scandium yttrium gallium nitride (Sc₂Y₂GaN₅) in #166 (on the lattice of Sc2In2GaN5) was studied in evGW0@r2SCAN, where its theoretical minimum vertical band gap equals 1.679 eV.
magnesium strontium palladium oxide (MgSr₂PdO₅) in #71 was studied in HSE, where its theoretical minimum vertical band gap equals 1.873 eV.
Cl₇ScSe in #1 (on the lattice of AlSeCl7) was studied in rev-vdW-DF2, where its theoretical minimum vertical band gap equals 2.810 eV.
Al₅As₅InSb in #156 (at 2 GPa) was studied in PBE0, where its theoretical minimum vertical band gap equals 1.954 eV and its median energy of optical transitions equals 5.566 eV.